First-principles data

PBEsol predicts that the point defect Sr$_\text{In}$ in IGZO (R3m) (substituted fraction x = 1/4) has an energy of substitution of -0.28 eV. N12 gives P substituting for Sb (site 2 of 3) in hexagonal Sb2Te (P-3m1) (1 in 24) a DOS near E$_{F}$ (about ±0.4 eV) of 0.160 states/eV per atom. HSE06 predicts that Sn$_{6}$B$_{3}$O$_{9}$BrCl$_{2}$ (R3) has an E$_{form}$ of -1.66 eV atom⁻¹. r²SCAN gives a neutral Se vacancy (site 2 of 2) in Y4GaTeSe2 (P2/m) (32-atom cell, from the pure elements) a ΔE$_{f}$ of 4.80 eV. MACE-MPA-0+D3(BJ) (machine-learned potential) predicts that GaIn$_{3}$Zn$_{4}$Mg$_{2}$O$_{12}$ (Pm) has a G$_{Hill}$ of 36.41 GPa, a VRH Young's modulus of 99.60 GPa, a highest Γ-point phonon frequency of the simulation cell of 744.6 cm^-1, a formation energy referenced to the R3m phases of MgZn$_{2}$In$_{2}$O$_{6}$ and MgZn$_{2}$Ga$_{2}$O$_{6}$ of 47.65 meV atom⁻¹, a Poisson's ratio (Voigt–Reuss–Hill average) of 0.368 and a longitudinal wave velocity of the polycrystalline aggregate of 5.636 km/s. HSEsol gives the (010) face of Ga$_{4}$Cu$_{2}$YCa (Amm2) (10.6 Å thin film) a DOS near E$_{F}$ (about ±0.2 eV) of 0.312 states/eV per atom. HSE06 predicts that Zn substituting for Al in Mo3Al2C (P4132) (1 in 16) (remark: doubtful: the cells may differ in a second way, such as a distortion that only some of them made, so their differences needn't come from the stated change) has an energy of substitution of 0.00 eV. HSE06+D3(BJ) gives a sheet of MnRuSe2 (P-4m2) (1 layer) (remark: doubtful) a largest on-site spin moment of 3.843 μ_B. MACE-MPA-0 (machine-learned potential) gives CrTa$_{5}$ (C2/m) (remark: without LO-TO splitting) a highest optical phonon frequency at Γ of 212 cm^-1. r²SCAN+rVV10 gives Co5Pd3 (R3m) (remark: doubtful: it includes the strain energy of another functional's geometry) an E$_{form}$ of 0.06 eV atom⁻¹. r²SCAN+SOC predicts that the point defect Hg$_\text{Al}$ in AlZnMg$_{6}$ (P$\bar{6}$m2) (substituted fraction x = 1/6) (remark: doubtful: it includes the strain energy of another functional's geometry) has an energy of substitution of -0.88 eV. SCAN+rVV10 gives PbSnCd$_{2}$Ag$_{4}$Te$_{8}$ (Amm2) (remark: doubtful: it includes the strain energy of another functional's geometry) an E$_{form}$ of -0.15 eV atom⁻¹. HSE06 predicts that the point defect Ru$_\text{Cu}^{×}$ in CuRu$_{2}$Nb (P4/mmm) (32-site supercell, all Δμ = 0 relative to the elemental phases) (remark: doubtful: it includes the strain energy of another functional's geometry) has a ΔE$_{f}$ of -0.73 eV. In experiments on BN (P63/mmc), the band gap is 6.0 eV (hexagonal). rev-vdW-DF2 gives hexagonal boron nitride a theoretical band gap E$_{g}$ of 4.13 eV. PBEsol gives the point defect Al$_\text{Zn}^{×}$ in Al$_{2}$ZnCu$_{3}$ (Imma) (24-site supercell, all Δμ = 0 relative to the elemental phases) a ΔE$_{f}$ of 0.07 eV. M05-2X gives ReCsF$_{6}$ (R$\bar{3}$) a theoretical energy of the lowest unoccupied state relative to the highest occupied state of 6.045 eV and a largest on-site spin moment of 2.055 μ_B.